First-principles data

missing oxygen atom in amorphous In-Ga-Zn oxide with In, Ga and Zn in the atomic ratio 2:1:3, realization no. 4 of the 162-atom cell by r2SCAN + transition-state theory (remark: a learned potential made the glass; not checked against measurements; corrected for the glass's own relaxation) → Ea(D) of the defect (q = +2, 100–400 °C) 1.45 eV, log10 of the diffusion prefactor in cm²/s (charge +2, 100 to 400 °C) -0.7